RPBE//rev-vdW-DF2 run on SiCl₃F_ads → SiCl₃_ads + F_ads on silicon-terminated tetragonal MoSi₂(112) (remark: not checked against measurements) finished: reaction energy relative to isolated adsorbed species, without coadsorbate interactions = -1.16 eV
ωB97M-V//r2SCAN+rVV10 run on hydroxylated monoclinic ZrO₂(1̄11) with 4.5 bridging OH nm⁻², HfCl4 adsorbed on a full inhibitor layer of aniline (bound by aniline + OH* → C6H6N* + H2O; 2.3 per nm²), less one molecule per cell,, A = 1.33 nm² per cell (remark: not checked against measurements; includes a rearrangement of the surface) finished: molecular adsorption energy (negative if bound) = -3.19 eV
scalar-relativistic ωB97M-V run on neutral F atom interacting with a neutral Tl atom in vacuum, lowest-energy state found, with respect to the isolated atoms (remark: not checked against measurements) finished: interaction energy at a separation of 0.25 Å = 7060.0 eV, interaction energy at a separation of 0.3 Å = 4544.4 eV, interaction energy at a separation of 0.35 Å = 3062.3 eV, interaction energy at a separation of 0.4 Å = 2147.0 eV, interaction energy at a separation of 0.45 Å = 1546.2 eV, interaction energy at a separation of 0.5 Å = 1131.8 eV
r2SCAN+rVV10 run on bare ruthenium(0001), reaction HfCp(NMe2)3 → C11H22HfN3* + H* (by C-H scission; HfCp(NMe2)3 = (cyclopentadienyl)tris(dimethylamido)hafnium) at a full inhibitor layer of bis(dimethylamino)dimethylsilane (bound by SiMe2(NMe2)2 → SiC6H17N2* + ½ H2; 1.9 per nm²), less one molecule per cell,, A = 1.57 nm² per cell finished: Bader atomic charge of the C atom taking part in the reaction, at the transition state = -0.29 e, Bader atomic charge of the H atom taking part in the reaction, at the transition state = -0.01 e
LAK on r2SCAN geometries run on a-InGaZnO (In:Ga:Zn = 3:2:1), O atom (bonded to 2 In and 2 Zn; 3.18 Å from the defect) at an O vacancy holding two H (charge +2; as one H on metal and a hydroxyl; the missing O was bonded to 2 In, 1 Ga and 1 Zn; nearest metals Ga at 1.9 Å, Zn at 2.4 Å, In at 2.7 Å, In at 3.0 Å and In at 3.7 Å) (remark: such values missed their lab check; a learned potential made the glass) finished: C_Q(¹⁷O) = 1.67 MHz
PBE0-D3(BJ)//ωB97X-D3(BJ) run on gas-phase dissociative ionization e⁻ + AlH2Me → AlH2⁺ + CH3 + 2 e⁻ (remark: not checked against measurements) finished: minimum energy thermochemically required for the reaction at 0 K = 10.57 eV
HISS run on oxygen vacancy in amorphous In–Ga–Zn–O (In:Ga:Zn = 1:2:1), averaged over samples, EF at the CBM, relative to ½O₂ (remark: a learned potential made the glass; not checked against measurements) finished: combined formation (lowest) and long-range migration energy, E_f + Eb, in the +2 charge state = 5.01 eV
PBE0-D3(BJ) on r2SCAN+rVV10 geometries run on a-SiCN:H (39 at.% H, Si₃₆N₂₂C₂₈H₅₄), reaction Si-C + NH3 → Si-NH2 + H-C of one molecule with one Si-C bond, a single 1.96 Å bond, picked for its low TS energy, between the attacked Si (bound to 1 N, 3 C) and the leaving C (bound to 1 H, 3 Si, angles to the bond 102°, 111°, 121°) (remark: barely checked against measurements; the glass is a bond-switching model; probably about 0.2 eV too low, to judge by coupled cluster on molecules) finished: energy of the activated complex relative to the free gas and the bare glass = 0.47 eV, activation energy Ea from the lowest-energy pre-reaction state at the bond = 0.83 eV
ωB97M-V//r2SCAN+rVV10 run on ClF₃/α-quartz SiO₂(0001), geminal silanol density 9.7 nm⁻², molecularly adsorbed at 0.70 per nm² (remark: the same calculation in r2SCAN+rVV10 missed its lab check) finished: adsorption energy E_ads (negative = exothermic) = -0.29 eV
ωB97X-D3(BJ) run on gaseous Fe(CO)3(PH3)⁺, doublet, cation of: tricarbonyl(phosphine)iron (remark: a ground state's spin is unsure) finished: charge on the Fe atom from Hirshfeld population analysis (HPA) = 0.13 e, stockholder (Hirshfeld) charge on each carbon monoxide ligand = 0.15 e, phosphine Hirshfeld charge = 0.42 e, Hirshfeld atomic spin population of iron = 1.08, min. Hirshfeld spin on one CO ligand = -0.03, highest Hirshfeld spin population on one carbonyl ligand = -0.02
r2SCAN on r2SCAN+rVV10 geometries run on Pca2_1 Hf₀.₅Zr₀.₅O₂ (111) slab in vacuum (5 cation layers), polarized along c, alternating planes of hafnium and zirconium, 2 oxygen per 45 Å² of each face exchanged for 2 fluorine apiece (remark: not checked against measurements) finished: E_rel of the parent crystal (reference: bulk monoclinic P21/c) = 54.6 meV per cation, vacuum level difference between the polar faces (positive minus negative) = -3.17 eV
LDA run on rutile TiO₂ with 2 O replaced by N, plus 1 O vacancy, per 8 formula units, Imm2 symmetry, lowest in energy of the configurations tested, relaxed at zero stress, axes as in ideal rutile (a ≤ b) (remark: the same calculation in r2SCAN+rVV10 missed its lab check; undoped rutile TiO2 comes out much too soft) finished: soft phonon frequency for polarization along a = 124 cm-1, soft-mode frequency (E ∥ b) = 124 cm-1, soft-mode wavenumber along c = 135 cm-1, fractional soft-mode contribution to ε_ion along a = 0.18, soft-mode fraction of the ionic dielectric tensor component ε_ion,bb = 0.18, Δε_soft/ε_ion along c = 0.45